Computed values

Within PET-MAD, by classical dynamics, matlockite-type BaHBr (element: H, temperature: 900, vacancies: 2) (remark: an upper limit) is found to have a log10 of H's tracer diffusion coefficient (or its upper limit) at 900 K with 2% of its sites empty, in dynamics under a universal potential of -7.37 cm²/s and a log10 of H's ionic conductivity (or its upper limit) at 900 K with 2% of its sites empty, in dynamics under a universal potential of -2.83 S/cm.